DFT results

## VMo4 (No. 12), (100) surface, 18.9 Å slab
PBEsol results
density of states N(E) averaged over approximately EF ± 0.2 eV: 0.686 states/eV per atom

## SrFeB (P4/nmm), (100) surface, 7.4 Å film
PET-OMat-S (machine-learned potential) results
surface energy γ: 1.13 J/m^2

## MgNbPd6 (No. 123), v_Pd[0] center (next to 4 Mg and 8 Pd), supercell size: 32 atoms, reference: pure elements
SevenNet-0 (machine-learned potential) results
defect formation enthalpy ΔHf: 1.05 eV

## La6ZnIn5 (Cmmm), (100) surface, 8.2 Å film
HSE06 results
E_vac − EF: 3.46 eV

## La2ZnCrO6 (No. 148), (11-20) surface, 5.5 Å slab
PBEsol results
remark: doubtful: the result may have an error that comes from the set-up or the analysis
largest on-site spin moment: 1.529 Bohr magnetons

## KLiRhF6 (No. 149)
r2SCAN results
a: 5.194 Å
lattice constant c: 5.829 Å

## kesterite-type Cu2ZnSnS4, Pd_Cu center (site 2 of 2), site fraction 1/8
HSE06 results
calculated max. energy gap near EF: 0.728 eV
calculated E_gap (HOMO-LUMO): 0.000 eV

## Nb2Co3Al (P63/mmc)
PBEsol results
elastic stiffness constant C33: 373.2 GPa
elastic stiffness constant C44: 52.40 GPa
νH: 0.323
longitudinal acoustic velocity (polycrystalline average): 6.405 km s⁻¹
speed of sound (shear waves, polycrystal): 3.274 km s⁻¹
Debye temperature from elastic wave velocities: 466.3 K

## CaVF4 (No. 109), Cl_F center (next to 1 Ca and 2 V), site fraction 1/16
PBEsol results
total magnetization of the cell: 12 Bohr magnetons
largest on-site spin moment: 2.372 Bohr magnetons

## B3P2N (No. 63)
rev-vdW-DF2 results
calculated electronic band gap: 0.00 eV

## Cd3Zn3Te3SSe2 (Cm)
PBEsol results
modulus of rigidity (Hill average): 19.43 GPa
modulus of elasticity (Hill average): 51.68 GPa
E_mix (ref. Cd3Zn3S4Se2 and Cd3Zn3Te4Se2, both Cm): 18.57 meV per atom
νH: 0.330
longitudinal acoustic velocity (polycrystalline average): 3.687 km s⁻¹
speed of sound (shear waves, polycrystal): 1.858 km s⁻¹

## WIr2Al8 (No. 71), (001) surface, 11.0 Å slab
MACE-MPA-0 (machine-learned potential) results
surface energy γ: 1.65 J/m^2

## LaBi2AlO6 (No. 146), Sr_La center, site fraction 1/4
LDA results
total magnetization of the cell: 0.998 Bohr magnetons
largest on-site spin moment: 0.144 Bohr magnetons

## Au3Cu7Ga4 (No. 2)
r2SCAN results
a: 4.079 Å
lattice constant b: 6.469 Å
lattice constant c: 8.094 Å

## TlFeBr4 (No. 52), (001) surface, 5.1 Å slab
HSE06 results
remark: not the ground state
ionisation energy: 7.69 eV

## Sb3Te2 (No. 166)
r2SCAN+SOC results
remark: doubtful: it includes the strain energy of another functional's geometry
ΔEf: -0.03 eV/atom

## Hf2Ni (I4/mcm), Cu substituting for Ni, 12.5% Cu
HSE06 results
remark: doubtful: the average over energy may be far from the value at the Fermi level itself, and can even change the other way
density of states N(E) averaged over approximately EF ± 0.4 eV: 0.639 states/eV per atom

## Pd5CuGa6 (No. 12), v_Ga[0] center (8-fold site), supercell size: 36 atoms, reference: pure elements
PBEsol results
defect formation enthalpy ΔHf: 0.34 eV

## YIr2Si2 (No. 129), Ir_Y[0] center, 30-atom simulation cell
PBEsol results
density of states N(E) averaged over approximately EF ± 0.4 eV: 0.462 states/eV per atom

## Ti4IrRh (No. 123)
r2SCAN+SOC results
ΔEf: -0.73 eV/atom

## InBP2 (No. 156), (11-20) surface, 9.0 Å slab
PBEsol+D3 results
electron affinity (EA): 4.13 eV

## La3FeC3 (No. 63), (001) surface, 5.4 Å slab
PBEsol results
calculated electronic band gap: 0.00 eV

## MgAg2InF7 weberite, Tl_In center, site fraction 1/4
WC results
remark: doubtful: it includes the strain energy of another functional's geometry
energy of substitution: 2.79 eV

## La2Ti3MnB4 (No. 21)
MACE-MPA-0 (machine-learned potential) results
ΔEf: -0.16 eV/atom